Calculated properties

Wulff shape of polar orthorhombic (Pca21) ZrO2, polar axis c, bare, built from the faces (001), (010), (011), (100), (101), (110), (111) by r2SCAN+rVV10 (remark: not checked against measurements) -> area share of the (101) faces 0.0 %